Computed values

Q: What does PBEsol give for Mo6GaAl in Pm-3?
A: The lattice constant a is 4.913 Å.

Q: What does HSE06@PBE give for ordered In0.25Al0.75As(010) surface in Cm, no. 8 (film 6.1 angstroms in thickness)?
A: The electron affinity is 4.71 eV.